DFT results

adlayer of 1,5-cyclooctadiene on the Rh(100) surface, 1.16 nm² cell, cod: 1,5-cyclooctadiene
functional: optB88-vdW//rev-vdW-DF2
remark: not checked against measurements; a forced packing, past saturation
coverage-averaged adsorption energy at 4.3/nm², per adsorbate, negative when stable: -0.50 eV

Ir(100) slab with a NH3 adsorbate layer, A = 1.19 nm²
functional: RPBE//rev-vdW-DF2
remark: at best metastable in rev-vdW-DF2; a forced packing, past saturation
coverage-averaged adsorption energy at 8.4/nm², per adsorbate, negative when stable: 0.09 eV